Calculated properties

Within scalar-relativistic LDA, an isolated neutral S–Bi atom pair (lowest-energy electronic solution found, classical scattering integral over the repulsive part of the pair potential, energy as E_CM) (remark: not checked against measurements) is found to have a momentum-transfer cross section (at 100 eV) of 4.59 Å², a momentum-transfer cross section (at 300 eV) of 2.81 Å², a momentum-transfer cross section (at 1000 eV) of 1.50 Å² and a momentum-transfer cross section (at 3000 eV) of 0.759 Å².

Within rev-vdW-DF2, the CCHCHCC* fragmentation step giving CHCHC* + C2* on an Mo(321) slab is found to have a C-C distance in the transition state (breaking bond) of 2.05 Å, a magnitude of the transition state's imaginary frequency (rigid slab) of 296 cm-1, a net Bader charge on the adsorbate in the transition state of -2.53 e and a zero-point correction to the forward barrier of -0.06 eV.

The removal of one surface atom as NH3(g) on initially bare β-Si3N4(10-10), after adsorbing 6.8 HF per nm² (1.32 nm² cell) was studied in r2SCAN+rVV10 (remark: not checked against measurements; a rebuilt layer, which a real surface needn't reach; an upper bound), where its removal energy (at the easiest site found, with any ligands taken from the surface) equals 0.58 eV.

An F atom (bonded to Si; one of 2 alike) of gaseous silicon difluoride (SiF2) (in the isolated-molecule limit) was studied in RPBE ΔSCF on r2SCAN+rVV10 geometries, where its core-level F 1s binding energy (from the vacuum level, calibrated to one measured line) equals 693.05 eV and its core-level F 1s binding-energy shift (relative to F bonded to H in gaseous HF) equals -1.26 eV.

the aqueous equilibrium [Fe(C2O4)(H2O)4]⁺ ⇌ [Fe(C2O4)(OH)(H2O)3] + H⁺ (ligand, in any protonation state: oxalate) was studied in ωB97M-V/SMD//B3LYP-D4 with no outer waters and a literature proton hydration energy (remark: this method missed its lab check; the method's mean absolute error on like measurements is 4.1 log units), where its pKa at 25 °C equals -2.1 and its standard Gibbs energy of reaction at 25 °C equals -12.2 kJ/mol.

Within RPBE//PBE0-D3(BJ), the gas-phase reaction PtF2 → PtF + F (remark: not checked against measurements; spin-orbit coupling is treated only roughly) is found to have a reaction enthalpy at 298 K of 447.0 kJ/mol.

Within HSE06 (partly with r2SCAN force constants) + T-matrix and Boltzmann transport, Sb on Al's site in wurtzite AlN [P63mc] (charge -2, no free-carrier scattering, 1e20 defects/cm³, averaged over directions) (remark: the same calculation in r2SCAN missed its lab check on dopants that give free carriers; the defect's scattering is probably a little low; from a small supercell, whose images affect the defect strongly) is found to have a lattice thermal conductivity at 200 K of 103 W/(m K), a lattice thermal conductivity at 400 K of 68.9 W/(m K) and a lattice thermal conductivity at 600 K of 54.0 W/(m K).

Within HSE, the O_{i}-O_{i} associate in α-quartz SiO2 [P3_221] (charge 0, spin 1, about C1 symmetry, nucleus: Si with 4 O at 1.60 to 1.62 Å, 2.82 Å from the atom with the most spin) (remark: the isotropic part lacks core polarization) is found to have a principal ²⁹Si hyperfine value (smallest in size) of 0.02 MHz, a principal ²⁹Si hyperfine value (middle in size) of -0.07 MHz and a principal ²⁹Si hyperfine value (largest in size) of -1.51 MHz.

Within LAK on r2SCAN geometries, an O atom (bonded to 1 Ga and 3 Zn; 2.93 Å from the defect) at an O vacancy (charge +2; the missing O was bonded to 1 Ga and 2 Zn; nearest metals Zn at 2.3 Å, Zn at 2.6 Å, Zn at 2.7 Å, Zn at 2.7 Å and Ga at 3.1 Å) in gallium zinc oxide (amorphous, 1 Ga per 5 Zn) (remark: such values missed their lab check; a learned potential made the glass; includes a lasting rearrangement of the glass) is found to have a quadrupole coupling C_Q of ¹⁷O of -2.92 MHz.

the decomposition of adsorbed Mo(OH) to adsorbed MoO and adsorbed H on the silicon-terminated (10-11) face of hexagonal MoSi2 was studied in r2SCAN+rVV10//rev-vdW-DF2 (remark: the same calculation in rev-vdW-DF2 missed its lab check), where its activation barrier from the adsorbed reactant equals 1.01 eV.

an unsupported (001) nanosheet comprising 6 cationic layers of orthorhombic Pca21-ZrO2 (slab at -3% equibiaxial strain, polar axis along [001], coverage of 1 OH⁻ (positive face) and 1 H⁺ (negative face) per 25 Å²) was studied in r2SCAN+rVV10 (remark: the same calculation in HSE06 missed its lab check; sensitive to the arrangement of H; the k-mesh can miss a band edge), where its ionisation energy (from the bulk band edge, polarization's positive face) equals 6.58 eV and its ionisation energy (from the bulk band edge, polarization's negative face) equals 7.32 eV.

An In atom (bonded to 5 O; 3.51 Å from the defect) at interstitial H (charge -1; as H on metal; nearest metals In at 1.8 Å, In at 2.2 Å, In at 2.8 Å, In at 3.4 Å and In at 3.5 Å) in amorphous In2O3 was studied in r²SCAN (remark: such values missed their lab check, which had only other elements; a learned potential made the glass; usually not the lowest form at this charge; the sign means little, as η is near 1), where its quadrupole coupling C_Q of ¹¹⁵In equals 306 MHz and its field-gradient asymmetry η equals 0.96.

Ir [Fm-3m] (uniaxial deformation normal to the (110) planes, Poisson effect suppressed) was studied in r²SCAN, where its strain energy (at 1.2% tensile strain) equals 4.5 meV/atom, its strain energy (at 3% tensile strain) equals 26.0 meV/atom, its strain energy (at 6% tensile strain) equals 93.1 meV/atom and its strain energy (at 9% tensile strain) equals 188.4 meV/atom.

Within r2SCAN + T-matrix and Boltzmann transport, Sb on Ga's site in ZnInGaO4 [R3m] (ordered model, charge +2, no free-carrier scattering, 1e20 defects/cm³) (remark: this method missed its lab check on dopants that give free carriers; the defect's scattering is probably a little low; the real, disordered material conducts heat much less well) is found to have a lattice thermal conductivity at 300 K (perpendicular to c) of 23.5 W/(m K) and a lattice thermal conductivity at 300 K (along c) of 18.4 W/(m K).

HfO2 [P2_1/c] (laterally constrained uniaxial deformation normal to (010), baddeleyite structure, a < b < c, monoclinic angle β = 100°) was studied in GGA-PBEsol (remark: not checked against measurements), where its ideal strength in uniaxial strain (first peak of the true stress) equals 24.2 GPa and its engineering tensile strain at the peak stress equals 8.2 %.

Within RPBE//rev-vdW-DF2, RhH [Fm-3m] (remark: not checked against measurements) is found to have an energy of formation of 0.12 eV/atom.

Ru diffusing by the vacancy mechanism in HfN [Fm-3m] (Hf sublattice, paired with V_Hf, rich limits at the elemental references or the onset of spontaneous vacancy formation, other compounds not considered) was studied in optB86b-vdW on r2SCAN geometries (remark: the same calculation in r2SCAN missed its lab check; a lower path may be missing; diffusion in real samples may be far faster), where its activation energy of diffusion with equilibrium vacancies (Hf-rich) equals 4.38 eV and its activation energy of diffusion with equilibrium vacancies (N-rich) equals 2.72 eV.

the Σ53 (950)[001] symmetric tilt grain boundary in fcc Al was studied in GGA-PBEsol (remark: the same calculation in r2SCAN missed its lab check), where its grain boundary energy equals 0.584 J/m².

interstitial Cl in amorphous In-Ga oxide (In:Ga = 2:1) (at a site where it rests at charge -1 as a chloride ion, with Cl bonded to Ga at 2.57 Å, In at 2.77 Å, In at 2.95 Å, Fermi level at the conduction band minimum, against ½Cl2) was studied in DD-PBE0 (remark: a learned potential made the glass; not checked against measurements; one site in one model; includes a lasting rearrangement of the glass), where its formation energy (charge -1) equals -0.92 eV.

gaseous TiMe2 was studied in PBE0-D3(BJ), where its dipole moment equals 1.81 D, its HOMO energy equals -5.02 eV, its calculated HOMO-LUMO gap equals 3.59 eV, its zero-point energy equals 174.7 kJ/mol, its standard entropy at 298 K equals 329 J/(mol K) and its harmonic wavenumber of the strongest infrared band equals 529 cm-1.

Within optB86b-vdW, AbC AcB-stacked antiparallel bilayer SnS2 (compressed along the stacking direction at 1 GPa, stacking written bottom first, anions in caps) (remark: not checked against measurements) is found to have an electrostatic potential step (vacuum above minus below) of 27.6 mV, an interlayer shear mode of rigid layers of 24.8 cm-1, an interlayer breathing mode of rigid layers of 40.0 cm-1 and a mean electrostatic potential at the upper layer's atoms minus the lower's of 27.9 mV.

Si–Ge bond cleavage in SiH2F-GeH3 (a cluster model of SiGe) by HF in aqueous solution (explicit solvation by 3 further H2O, 1 mol dm⁻³ etchant, by an associative mechanism) was studied in DLPNO-CCSD(T)/CBS//B3LYP-D4 plus ωB97M-V/SMD solvation (remark: this method missed its lab check; the change with temperature is unreliable; ωB97M-V's barriers for Ge and SiGe are far above those from measured etch rates), where its log10 of the Eyring rate per bond in s⁻¹ (80 °C, 1 mol/L of etchant) equals 0.0.

Within rev-vdW-DF2, W [Im-3m] is found to have a cohesive energy of 8.73 eV/atom. Experimentally, it has a cohesive energy of 859 kJ/mol (sublimation energy).

Within PBE0-D3(BJ)/SMD//B3LYP-D4, the aqueous cleavage of the Sb-O bond of Sb(OH)2-OSb(OH)2 (a cluster model of the native oxide of a III-V compound of Sb) by H3PO4 (3 further explicit waters, etchant at 1 mol/L, an alternative to the lowest path found, associative path) (remark: this method missed its lab check; rough, as a constrained structure stands in for a saddle) is found to have a Gibbs energy barrier at 25 °C (largest rise from the reactants or any minimum reached first) of 18.8 kJ/mol.

Within r2SCAN+rVV10, lone calcium adatom on suspended monolayer 1H-WS2 with a tungsten monovacancy (at the relaxed adatom position) is found to have a Bader charge of Ca of 1.51 e, a Hirshfeld moment of Ca of 0.00 μB, a net spin moment of 0 μB and a shortest Ca-S distance of 2.56 Å.

Within HSE06 (partly with r2SCAN force constants) + T-matrix and Boltzmann transport, interstitial Ni in C [Fd-3m] (neutral) (remark: the same calculation in r2SCAN missed its lab check; rough, as it's largely extrapolated to long waves; from a small supercell, whose images affect the defect strongly; rough, as an atom is too loosely held to be harmonic) is found to have a lattice thermal conductivity at 300 K (1e21 defects/cm³) of 90.2 W/(m K).

Fe diffusing by the vacancy mechanism in RuAl [Pm-3m] (Al sublattice, paired with V_Al, rich limits at the elemental references or the onset of spontaneous vacancy formation, other compounds not considered) was studied in PBEsol on r2SCAN geometries (remark: the same calculation in r2SCAN missed its lab check; the vacancy wasn't relaxed in its final electronic state; diffusion in real samples may be far faster), where its activation energy of diffusion with equilibrium vacancies (Ru-rich) equals 6.57 eV and its activation energy of diffusion with equilibrium vacancies (Al-rich) equals 7.83 eV.

Within r2SCAN ΔSCF on r2SCAN+rVV10 geometries, a surface Rh atom (bonded to H and 9 Rh, and to Si of the adsorbate; 0.1 Å above the adsorbate-free surface's top heavy atom; one of 3 alike) beside reacted SiH3(NMe2) (split into C2H6NSi (on Rh) and 3 × H (on Rh)) on clean (111) surface of rhodium (θ = 1.01 nm⁻²) (remark: its lab check passed, but had no case like this; other products may be lower) is found to have a core-level Rh 3d5/2 binding energy (from the Fermi level, calibrated to one measured line) of 307.05 eV, a core-level Rh 3d5/2 binding-energy shift (relative to the substrate's own line) of -0.17 eV, an initial-state part of the Rh 3d5/2 shift (relative to the substrate's own line) of -0.43 eV and a final-state (screening) part of the Rh 3d5/2 shift (relative to the substrate's own line) of 0.26 eV.

Within rev-vdW-DF2, an ordered monolayer of the thiol C11H22S (R-SH → RS* + H*, R = undec-10-enyl, H* on a surface anion) on adsorbate-free Cu2O(111) (areal density 4.84 nm⁻², 3-molecule supercell) (remark: a non-stoichiometric surface may be more stable; the molecules pull a cation off the surface, and may etch it) is found to have a number of gauche bonds in the tails of 0 per cell, a mean number of bonds to the surface of 2 per molecule and a mean bond length from the molecule's S to the surface's Cu of 2.16 Å.

Within DD-r2SCAN, Nb_{i} in Si (μ_tot(q = +2) = 3 μB, μ_tot(q = +1) = 2 μB) is found to have a mass-weighted displacement ΔQ between the charge states (+2/+1) of 0.87 amu^½ Å and a largest displacement of an atom between the charge states (+2/+1) of 0.05 Å.

the dissociation step *CCCCC → *CCCC + *C on the Si-terminated (10-12) facet of TaSi2 was studied in rev-vdW-DF2 (remark: this method missed its lab check; the surface itself rearranges), where its activation barrier from the adsorbed reactant equals 1.27 eV.

polar orthorhombic (Pca21) Hf0.5Zr0.5O2 with Ga on 9.38% of the cation sites and V on 9.38% of the cation sites (stress-free, one quasi-random Hf13Zr13Ga3V3O64 cell, single domain, axis 1 the long one and 3 along the polarization as counted from fluorite) was studied in GGA-PBEsol (remark: not checked against measurements), where its elastic constant C44 equals 67 GPa, its elastic constant C55 equals 39 GPa and its elastic constant C66 equals 77 GPa.